Sb_Se defect in a free-standing 1T-SnSe2 monolayer was studied in rev-vdW-DF2 (remark: a shallow level, mostly set by the cell's size; depends on the cell's size; such values missed their lab check), where its transition level above valence band (+1/0) equals 0.40 eV, its transition level below conduction band (+1/0) equals 0.31 eV and its transition level relative to the vacuum level (+1/0) equals -5.77 eV.
Within CCSD(T)//ωB97X-D3(BJ), the gas-phase reaction SiHClF2 + HF → SiHF3 + HCl is found to have a reaction enthalpy at 298 K of -60.2 kJ/mol.